Computed values

three-reactant thermal ALD of ruthenium on the Ru(0001) facet, with a Ru(PF₃)₅ dose, then an O₂ dose, then a NH₃ dose, doses: 10 Pa for 2 s then 100 Pa for 10 s then 100 Pa for 10 s, with 5 s purges | a mean-field microkinetic model on optB88-vdW//rev-vdW-DF2 (worse than guessing on published processes) (remark: this model missed its lab check; no growth of Ru, with solid RuO2 favoured; that may be false, as this functional puts deposition too far uphill) | net growth per cycle (GPC) of Ru at 100 °C 0.00 atoms/nm² | net growth per cycle (GPC) of Ru at 200 °C 0.028 atoms/nm²